[r2SCAN+rVV10] α-cristobalite SiO2(101) with 4.9 single silanols per nm², band of the C-C stretch of CH bonded to two C and Ru (mixed with the bend of CH bonded to two C and Ru; the lower in wavenumber of 2 such; 2 modes per cell) at the reacting site after the step O-H* + Ru(EtCp)(dmpd) → O-Ru(EtCp)* + Hdmpd (dmpd = 2,4-dimethylpentadienyl), 1.6 nm² cell (remark: not checked against measurements; the product may have lower forms): infrared intensity (per cell, field normal to the surface) = 0.4 km/mol
[rev-vdW-DF2] Si(001)-2x1 with a chemisorbed H layer, band of the rock of GeH2 bonded to two Si (one mode per cell) at the reacting site before the step H* + H* → H2(g) (with one atom from each of two neighbouring top atoms that aren't dimerised (GeH-H and GeH-H); each site atom also has an outer H), 2.4 nm² cell (remark: not checked against measurements; less sure, as it couples to atoms that were held): infrared intensity (per cell, field normal to the surface) = 0.1 km/mol